compound; symmetry; case; functional; remark; result
monoclinic ZrO2; P21/c; Ca on Zr's site next to Cl on O's site, in its lowest form at each charge; DD-r2SCAN; not checked against measurements; "relaxation volume (charge -2, Fermi level at the valence band top) 13.6 Å³; relaxation volume (charge -2, Fermi level at the conduction band bottom) 13.0 Å³"
protonolysis channel of the gas-phase VCl4 + (CH3)3CNH2 reaction leading to V((CH3)3CNH)Cl3 + HCl; -; -; r2SCAN-D4//ωB97X-D3(BJ); the same calculation in ωB97M-V missed its lab check on transition metals' reaction enthalpies; reaction enthalpy at 298 K 2.9 kJ/mol
gas-phase protolysis Ir(CH2CHCHCH2)Cp + HI → Ir(CH2CHCHCH2)I + CpH; -; -; PBE0-D3(BJ)//ωB97X-D3(BJ); the same calculation in ωB97M-V missed its lab check on transition metals' reaction enthalpies; reaction enthalpy at 298 K 82.2 kJ/mol
SiH2OCH(CH3)2 adsorbed on Si/Ti-terminated Ti5Si3(0001); -; -; rev-vdW-DF2; the program warned about an electronic state; "net Bader charge on the adsorbate -0.69 e; work function change on adsorption (one adsorbate per 1.44 nm²) -0.49 eV; highest harmonic wavenumber of the adsorbate 3022 cm-1"
Q³ α-cristobalite SiO2(101) surface (4.9 SiOH nm⁻²); -; "band of the bend of OH bonded to Hf and Si (mixed with the Si-O stretch of OH bonded to Si; bend of OH bonded to Si; 2 modes per cell) at the reacting site before the step Hf-O-H* + Hf(NMe2)4 → Hf-O-Hf(NMe2)3* + HNMe2 (earlier: HfCl4 binds at O-H and loses Cl as HCl, then H2O replaces the grafted group's Cl with OH, releasing HCl (three times)), in-plane cell area of 1.6 nm²"; DFT (PBEsol); such values missed their lab check in r2SCAN+rVV10; harmonic wavenumber (intensity-weighted mean) 973 cm-1
Hf–O bond cleavage in HfF3-OHf(OH)3 (a cluster model of HfO2) by H2O2 in aqueous solution with the reagent's O–O bond left intact; -; pathway with the entering group first bound to the metal, at 1 M etchant with 3 more explicit waters; ωB97M-V/SMD//B3LYP-D4; "this method missed its lab check; includes the metal's uptake of water; the metal may hold too few waters; forms with a further bridge, which can be much lower, were left out"; "electronic energy of the third intermediate relative to the separated reactants (with the bond whole and a new group other than water on the metal) -209.5 kJ/mol; electronic energy of the fourth transition state relative to the separated reactants (Hf-O breaks) -156.5 kJ/mol; electronic energy of the product complex relative to the separated reactants -171.8 kJ/mol"
the reaction SiH3N(CH3)2* → SiH2N(CH3)2* + H* on Si-terminated PtSi(011) (axes b < a < c) precovered with 17.7 Pt per nm²; -; 1.58 nm² cell; harmonic transition-state theory on rev-vdW-DF2; "this method missed its lab check on clean surfaces' barriers; the saddle has no imaginary mode on a rigid slab; may be too fast, as any rise to the separated fragments isn't counted"; log10 of the reaction probability per collision from the gas (300 °C) 0.0
aqueous [Cd(C3H4N2)2(H2O)4]²⁺; -; "octahedral, singlet, ligand bound by 2 ring N, protonated at ring N ×2; ligand, in any protonation state: imidazole"; ωB97M-V/SMD//B3LYP-D4 with no outer waters; -; "intrinsic atomic orbital charge on Cd 1.56 e; mean intrinsic atomic orbital charge per imidazole ligand 0.11 e; mean intrinsic atomic orbital charge per water ligand 0.05 e; intrinsic atomic orbital charge on the most positive H 0.429 e"
amorphous 1:3:2 indium-gallium-zinc oxide; -; "Ga atom (bonded to 4 O; to 5 O without the defect; 2.03 Å from the defect) at an O vacancy (charge 0; the missing O was bonded to 1 In, 2 Ga and 1 Zn; nearest metals In at 1.6 Å, Ga at 2.0 Å, Zn at 2.1 Å, Ga at 2.2 Å and Zn at 3.6 Å)"; r2SCAN meta-GGA; "such values missed their lab check; a learned potential made the glass"; "quadrupole coupling C_Q of ⁷¹Ga -15.0 MHz; field-gradient asymmetry η 0.72"
In adatom at a close-packed Al(100) step; -; -; transition-state theory on RPBE with r2SCAN+rVV10's prefactor; "the same calculation in r2SCAN+rVV10 missed its lab check on barriers; only a scale, as the barrier is under 3 kT"; "rate per path of hopping along the step's foot (250 °C) 1.4e+11 s⁻¹; rate per path of hopping along the step's foot (400 °C) 2.4e+11 s⁻¹"
gallium on the arsenic site near the HfO2/GaAs(110) interface; -; 3.1 Å deep in GaAs, measured from interface 1 (upper (110) face of GaAs against HfO2), 4 Ga neighbours; r2SCAN meta-GGA; "one site in one model; the same calculation in HSE06 missed its lab check"; transition level above valence band of GaAs (0/-2) 0.43 eV
HZO (HfZrO4); Pc; N_O–Ta_Hf, polar orthorhombic phase, Hf and Zr in alternate (001) planes, charge -1, spin 1/2, on the O site with 2 Hf and 2 Zr at a mean 2.19 Å, about C1 symmetry, nucleus: O with 1 Hf at 2.01 Å, 1 Ta at 2.14 Å and 1 Zr at 2.15 Å, 2.14 Å from the atom with the most spin; PBEsol on HSE06 geometries; -; "isotropic ¹⁷O hyperfine coupling a -1.94 MHz; axial ¹⁷O hyperfine coupling b (A∥ = a + 2b) -2.70 MHz; quadrupole coupling eQVzz/h of ¹⁷O 1.91 MHz; net spin on the atom (in its Voronoi cell) 0.039 electrons"
ZrO2/SiO2/Si(001); -; "Si atom (bonded to 4 Si at 2.37 to 2.40 Å; 6.7 Å from the defect's centre; 1.6 Å into the Si from the Si/SiO2 interface at the channel's upper face) at interstitial H (charge -1; 2.7 Å into the amorphous SiO2 from the SiO2/ZrO2 interface nearest the channel's upper face) in a stack"; r2SCAN ΔSCF on HSE06 geometries; "atoms' shifts narrowly missed their lab check; one small model of the interface; the frozen core made Si's shifts 12% too large in test molecules"; core-level Si 2p binding-energy shift (relative to the same atom without the defect) -0.03 eV
surface step Rh(C2H4)2(ads) → Rh(C2H4)(ads) + C2H4(ads) on Al/Rh-terminated RhAl(110) with a preadsorbed Al(CH3) coverage of 4.0 nm⁻²; -; in-plane cell area 1.01 nm²; harmonic transition-state theory on r2SCAN+rVV10//rev-vdW-DF2; "the same calculation in rev-vdW-DF2 missed its lab check on clean surfaces' barriers; an adsorbed state may be short-lived"; "log10 of the forward rate constant in s⁻¹ (200 °C) 6.6; log10 of the forward rate constant in s⁻¹ (300 °C) 8.1; log10 of the forward rate constant in s⁻¹ (400 °C) 9.1"
IGZO (InGaZnO4); P2/m; O_i–O_i, cation-ordered cell, M = 0 μB at charge 0, M = 1 μB at charge -1, metastable structure in charge state 0; r2SCAN meta-GGA; "a lower electronic state was found; it has rearranged away from the named sites; one charge is never the lowest (negative U); the pair isn't bound at some charges; one vibration describes it poorly; such barriers missed their lab check, and real ones can be far lower"; "classical capture barrier from the configuration-coordinate curves (electron capture at charge 0) 0.90 eV; classical capture barrier from the configuration-coordinate curves (hole capture at charge -1) 0.06 eV"
silicon substituting for cobalt at the coincidence interface of B20-structure CoSi(001) with titanium (0001); -; one antisite atom in 1.15 nm², cells matched 6:15 at the surfaces, in-plane twist 0°, Ti strains 3.4% and -0.5%; r2SCAN meta-GGA; "not checked against measurements; an idealized interface, with no sites tried inside the Ti; the partner has distorted; r2SCAN probably overstates its magnetism; a lower, rearranged form isn't counted; may not be fully relaxed; the host has moments that may be an artifact; the interface was relaxed in a higher electronic state"; segregation energy from a substitutional site in bulk CoSi (negative if bound) (most stable site) -1.83 eV
amorphous In-Zn mixed oxide with a molar In-to-Zn ratio of 1:2; -; "Zn atom (bonded to 4 O; 3.86 Å from the defect) at an O vacancy (charge +2; the missing O was bonded to 1 In and 3 Zn; nearest metals Zn at 1.9 Å, Zn at 2.3 Å, In at 2.3 Å, Zn at 2.6 Å and Zn at 2.9 Å)"; r2SCAN meta-GGA; "such values missed their lab check; a learned potential made the glass"; "quadrupole coupling C_Q of ⁶⁷Zn 21.4 MHz; field-gradient asymmetry η 0.30"
amorphous In-Ga mixed oxide with a molar In-to-Ga ratio of 1:1; -; "In atom (bonded to 6 O; 3.43 Å from the defect) at interstitial H (charge +1; as a hydroxyl; nearest metals Ga at 2.5 Å, In at 2.6 Å, In at 2.9 Å, Ga at 3.1 Å and Ga at 3.2 Å)"; r2SCAN meta-GGA; "not checked against measurements; a learned potential made the glass; without the cell's charged background, about 0.2 eV higher per unit of positive charge; with the core hole its sign may differ"; "initial-state In 1s binding-energy shift (relative to its element's mean in the defect-free film) -0.03 eV; initial-state In 1s binding-energy shift (relative to the same atom without the defect) 0.05 eV"
complex between the products WCl3F2 and HCl of the gas-phase WCl4F + HF protolysis; -; spin multiplicity 2; ωB97X-D3(BJ); -; "H-Cl distance (bond that the reaction forms) 1.29 Å; H-Cl Mayer bond order (bond that the reaction forms) 0.93"
Ge4SeS3; P-1; point defect Pt_Ge, chemically ordered alloy, 2i lattice site, coordination shell of 2 S and 1 Se with mean radius 2.48 Å; r2SCAN+rVV10 with HSE06 band edges; a further charge may be stable; highest stable charge 1 e
molybdenum (100) (clean starting surface, added fluorine coverage 7.6 nm⁻²); -; recoil ejection of MoF from the surface, collective kick of the MoF unit (shared ligands in) along the surface normal, outward, 9 Mo–Mo, 1 Mo–F and 1 F–Mo bonds to the surface, Mo at −1.52 Å relative to the highest atom, 0.79 nm² cell, 0 K, one 8.575 eV trajectory; r2SCAN molecular dynamics; -; "greatest force pulling the MoF back 5.85 eV/Å; rise of the MoF at the greatest force 0.46 Å; angle of its flight from the normal (as the MoF comes clear) 15 degrees; kinetic energy of its lateral motion (as the MoF comes clear) 0.05 eV; kinetic energy of its rotation and vibration (as the MoF comes clear) 0.03 eV; kinetic energy of the slab (as the MoF comes clear) 0.88 eV"
ZnEt2 adsorbed on hydroxylated MgO(111), with 13.1 bridging OH per nm²; -; not dissociated, surface concentration 1.09E14 cm-2; ωB97M-V//r2SCAN+rVV10; not checked against measurements; adsorption energy (negative if bound) -0.74 eV
single Si vacancy in the near-interface region of Al2O3 on (001)-oriented Si; -; 3.0 Å into the Si from interface 2, the lower (001) face of Si against Al2O3, at a site bonded to 4 Si; TASK; "one site in one model; one charge is only metastable; a nearby site is lower; a lower state of another sort isn't counted; the same calculation in HSE06 missed its lab check"; transition level above valence band of Si (+2/+1) -0.53 eV
a free-standing (101) film of 8 cation layers cut from polar orthorhombic (Pca21) HfO2; -; polar axis c, with 1 × (O added as a peroxide) on each face per 36 Å² cell; HSE06 on r2SCAN+rVV10 geometries; "not checked against measurements; includes the effect of the field from its faces' net charge; the bare film is only metastable; it may have no barrier to the lower form; only metastable"; energy change from the bare film (per O added as a peroxide, taking up O2, negative if favorable) -0.206 eV
the reaction CH3OH* → CH2OH* + H* on Rh(111) precovered with 2.5 Me-amd per nm²; -; 1.57 nm² cell, Me-amd: N,N'-dimethylacetamidinate; RPBE//rev-vdW-DF2; -; "activation barrier from the adsorbed reactant 1.17 eV; reverse activation barrier from the separately adsorbed products 0.67 eV"
zinc-blende SiGe; -; point defect Hg_Si, an ordered alloy, charge +1, spin 3/2, about Td symmetry, nucleus: Ge with 3 Si at 2.38 Å and 1 Hg at 2.59 Å, 2.59 Å from the atom with the most spin, mean of 4 alike; HSE06 hybrid DFT; "the ground state is unsure; probably depends on the cell's size; sensitive to the k-mesh; the isotropic part lacks core polarization"; "principal ⁷³Ge hyperfine value (smallest in size) -0.12 MHz; principal ⁷³Ge hyperfine value (middle in size) -0.12 MHz; principal ⁷³Ge hyperfine value (largest in size) -13.3 MHz"
organosilicate glass (SiCOH) with CH2 as a quarter of its bridges (modelled as Si32C16O48H32); -; reaction Si-C + H2S → Si-SH + H-C of one molecule with one Si-C bond, at one 1.87 Å bond picked for a low transition state, with the attacked Si bonded to 2 O and 2 C, and the leaving C to 2 H and 2 Si at angles of 109°, 110° and 111° to the bond; PBE0-D3(BJ) on r2SCAN+rVV10 geometries; "the same calculation in r2SCAN+rVV10 missed its lab check on reaction energies; the glass is a bond-switching model"; reaction energy (from the free gas and the empty glass, negative if favourable) 0.31 eV
wurtzite AlN alloyed with Sr and Si at 4.17% and 4.17% of the cation sites, respectively; -; zero stress, one Al44Sr2Si2N48 SQS supercell, coherent switching path through the planar layered-hexagonal structure; r2SCAN meta-GGA; not checked against measurements; "switching barrier 296.6 meV per formula unit; energy of the reversed state relative to the start, with the dopants left in place 4.3 meV per formula unit; spontaneous polarization (half the charge switched along c) 132.7 μC/cm²"
β-silicon nitride; -; point defect Nb_Si, charge -1, spin 1, about Cs symmetry, nucleus: Si with 4 N at 1.69 to 1.75 Å, 3.34 Å from the atom with the most spin, mean of 2 alike; r2SCAN on HSE06 geometries; -; net spin on the atom (in its Voronoi cell) 0.010 electrons
amorphous 1:3:6 indium-gallium-zinc oxide; -; "O atom (bonded to 4 Zn; 3.06 Å from the defect) at an O vacancy holding one H (charge -1; as H on metal; the missing O was bonded to 1 In, 1 Ga and 2 Zn; nearest metals Zn at 1.5 Å, Ga at 1.7 Å, Zn at 2.0 Å, In at 2.6 Å and Ga at 3.5 Å)"; LAK on r2SCAN geometries; "such values missed their lab check; a learned potential made the glass; metals trap two of the electrons, and in HSE06 such forms are almost never as stable as charge +1"; quadrupole coupling C_Q of ¹⁷O -0.79 MHz
2×2 adatom structure of clean Si(111); -; band of the antisymmetric deformation of SiH3 bonded to Si (4 modes per cell) at the reacting site after the step Si2H6(g) → SiH3* + SiH3* (at an adatom and the nearest rest atom (bare Si and bare Si)), in-plane cell area of 1.5 nm²; rev-vdW-DF2; "not checked against measurements; the product may have lower forms"; infrared intensity (per cell, field normal to the surface) 0.4 km/mol
germanium (Ge); Fd-3m; Ge-site Au at a perfect (undissociated) screw dislocation, Burgers vector 1/2⟨110⟩, line along ⟨110⟩, core structure: glide set, reconstructed with a double period, one defect per 16.1 Å of line; HSE06 on r2SCAN geometries; "the same calculation in r2SCAN missed its lab check in Si; an electronic state is unsure"; "binding energy to the dislocation (positive if they attract, Fermi level 0.17 eV above the valence band) 1.51 eV; binding energy to the dislocation (positive if they attract, Fermi level 0.42 eV above the valence band) 1.53 eV"